First-principles data

Formula & Case & Theory & Remark & Forward barrier Ea,fwd, referenced to the adsorbed reactant [eV] \\
\hline
F atom transfer from adsorbed AlClF to the Al-terminated Ni₂Al₃(101̄1) surface, leaving AlCl* & - & optB88-vdW//rev-vdW-DF2 & the same calculation in rev-vdW-DF2 missed its lab check & 0.34 \\
SiH₃N(CH₃)₂* → SiH₂N(CH₃)₂* + H* on CoSi₂(111), Si-terminated, 3.4 acac nm⁻² precoverage & 1.49 nm² cell, acac: acetylacetonate & optB88-vdW//rev-vdW-DF2 & the same calculation in rev-vdW-DF2 missed its lab check on clean surfaces' barriers; the surface itself rearranges; the layer rearranges into a lower form than its reference; an adsorbed state may be short-lived; it may split as it lands; the layer has a lower arrangement that the search missed; counts from the reactant's rearranged layer; the top may be too high, as its layer is in a higher form than the reactant's & 1.07 \\